amorphous In-Zn mixed oxide with a molar In-to-Zn ratio of 5:1, In atom (bonded to 5 O; 2.84 Å from the defect) at interstitial H (charge -1; as H on metal; nearest metals In at 1.8 Å, In at 2.2 Å, In at 2.8 Å, In at 3.0 Å and In at 3.3 Å)
functional: HSE06 on r2SCAN geometries
remark: such values missed their lab check, which had only other elements; a learned potential made the glass; the structure isn't a minimum in HSE06; usually not the lowest form at this charge
¹¹⁵In quadrupolar coupling constant C_Q: 280 MHz

amorphous 4:1:1 indium-gallium-zinc oxide, In atom (bonded to 5 O at 2.09 to 2.18 Å), melt-quench model no. 5, without defects
functional: HSE06 on r2SCAN geometries
remark: such values missed their lab check, which had only other elements; a learned potential made the glass
¹¹⁵In quadrupolar coupling constant C_Q: 272 MHz

amorphous In-Zn mixed oxide with a molar In-to-Zn ratio of 2:1, In atom (bonded to 5 O; 3.93 Å from the defect) at interstitial H (charge -1; as a hydroxyl; nearest metals Zn at 2.5 Å, Zn at 2.6 Å, Zn at 2.6 Å, In at 2.7 Å and In at 2.8 Å)
functional: LAK on r2SCAN geometries
remark: such values missed their lab check, which had only other elements; a learned potential made the glass; it may ionize in a larger cell; metals trap two of the electrons, and in HSE06 such forms are almost never as stable as charge +1
¹¹⁵In quadrupolar coupling constant C_Q: -195 MHz

amorphous 10:1:1 indium-gallium-zinc oxide, In atom (bonded to 5 O; 3.54 Å from the defect) (the lower in coupling of 2 such) at an O vacancy (charge 0; the missing O was bonded to 3 In and 1 Ga; nearest metals Ga at 1.7 Å, In at 1.9 Å, In at 2.4 Å, In at 2.9 Å and In at 3.5 Å)
functional: HSE06 on r2SCAN geometries
remark: such values missed their lab check, which had only other elements; a learned potential made the glass
¹¹⁵In quadrupolar coupling constant C_Q: -369 MHz

amorphous 3:2:1 indium-gallium-zinc oxide, In atom (with a share of the trapped electrons; neighbours O at 2.15, 2.23, 2.24, 2.26 and 2.61 Å; nearest metal In at 3.12 Å; 4.34 Å from the defect) at interstitial H (charge -1; as a hydroxyl; nearest metals Ga at 2.5 Å, In at 2.6 Å, Zn at 2.6 Å, Zn at 3.0 Å and In at 3.1 Å)
functional: HSE06 on r2SCAN geometries
remark: such values missed their lab check, which had only other elements; a learned potential made the glass; it may ionize in a larger cell; metals trap two of the electrons, and in HSE06 such forms are almost never as stable as charge +1; includes a lasting rearrangement of the glass
¹¹⁵In quadrupolar coupling constant C_Q: 245 MHz
quadrupolar asymmetry parameter ηQ: 0.64

amorphous In-Ga mixed oxide with a molar In-to-Ga ratio of 1:2, In atom (bonded to 5 O; 3.03 Å from the defect) at an O vacancy holding two H (charge +2; as one H on metal and a hydroxyl; the missing O was bonded to 1 In and 2 Ga; nearest metals Ga at 1.9 Å, In at 2.2 Å, Ga at 2.5 Å, Ga at 2.8 Å and Ga at 3.6 Å)
functional: DFT-r2SCAN
remark: such values missed their lab check, which had only other elements; a learned potential made the glass
¹¹⁵In quadrupolar coupling constant C_Q: 300 MHz
quadrupolar asymmetry parameter ηQ: 0.61

amorphous In-Ga mixed oxide with a molar In-to-Ga ratio of 1:1, In atom (bonded to 7 O at 2.08 to 2.38 Å), melt-quench model no. 8, without defects
functional: HSE06 on r2SCAN geometries
remark: such values missed their lab check, which had only other elements; a learned potential made the glass
¹¹⁵In quadrupolar coupling constant C_Q: -168 MHz

a-InGaZnO4, In atom (bonded to 5 O; 3.35 Å from the defect) at an O vacancy holding one H (charge -1; as H on metal; the missing O was bonded to 1 Ga and 3 Zn; nearest metals Zn at 1.6 Å, Zn at 1.8 Å, Ga at 1.9 Å, Zn at 2.0 Å and In at 3.4 Å)
functional: DFT-r2SCAN
remark: such values missed their lab check, which had only other elements; a learned potential made the glass; metals trap two of the electrons, and in HSE06 such forms are almost never as stable as charge +1
¹¹⁵In quadrupolar coupling constant C_Q: -127 MHz
quadrupolar asymmetry parameter ηQ: 0.81

amorphous In-Ga oxide (In:Ga = 2:1), In atom (neighbours O at 2.04, 2.05, 2.10, 2.16 and 2.35 Å; nearest metal In at 3.07 Å; 2.32 Å from the defect) at interstitial H (charge +1; as a hydroxyl; nearest metals In at 2.3 Å, Ga at 2.4 Å, Ga at 2.7 Å, In at 3.0 Å and In at 3.2 Å)
functional: DFT-r2SCAN
remark: such values missed their lab check, which had only other elements; a learned potential made the glass
¹¹⁵In quadrupolar coupling constant C_Q: -249 MHz
quadrupolar asymmetry parameter ηQ: 0.80

amorphous 2:1:3 indium-gallium-zinc oxide, In atom (bonded to 6 O; 3.98 Å from the defect) at an O vacancy holding one H (charge -1; as H on metal; the missing O was bonded to 1 In and 3 Zn; nearest metals In at 1.6 Å, Zn at 2.0 Å, Zn at 2.0 Å, Zn at 2.2 Å and Zn at 3.1 Å)
functional: DFT-r2SCAN
remark: such values missed their lab check, which had only other elements; a learned potential made the glass; it may ionize in a larger cell; metals trap two of the electrons, and in HSE06 such forms are almost never as stable as charge +1
¹¹⁵In quadrupolar coupling constant C_Q: 142 MHz
quadrupolar asymmetry parameter ηQ: 0.04

amorphous 3:1:1 indium-gallium-zinc oxide, In atom (with a share of the trapped electrons; neighbours O at 2.05, 2.06, 2.18 and 2.39 Å; nearest metal Ga at 2.66 Å; 1.82 Å from the defect) at an O vacancy holding one H (charge -1; as H on metal; the missing O was bonded to 3 In and 1 Ga; nearest metals Ga at 1.6 Å, In at 1.8 Å, In at 2.3 Å, In at 2.7 Å and In at 3.4 Å)
functional: LAK on r2SCAN geometries
remark: such values missed their lab check, which had only other elements; a learned potential made the glass; metals trap two of the electrons, and in HSE06 such forms are almost never as stable as charge +1
¹¹⁵In quadrupolar coupling constant C_Q: -233 MHz
quadrupolar asymmetry parameter ηQ: 0.80

amorphous In-Zn mixed oxide with a molar In-to-Zn ratio of 1:5, In atom (with a share of the trapped electrons; neighbours O at 2.15, 2.25 and 2.48 Å; nearest metal Zn at 2.71 Å; 2.31 Å from the defect) at an O vacancy holding one H (charge -1; as H on metal; the missing O was bonded to 2 In and 2 Zn; nearest metals Zn at 1.8 Å, Zn at 2.0 Å, In at 2.3 Å, In at 2.7 Å and Zn at 3.4 Å)
functional: LAK on r2SCAN geometries
remark: such values missed their lab check, which had only other elements; a learned potential made the glass; it may ionize in a larger cell; metals trap two of the electrons, and in HSE06 such forms are almost never as stable as charge +1
¹¹⁵In quadrupolar coupling constant C_Q: 271 MHz
quadrupolar asymmetry parameter ηQ: 0.54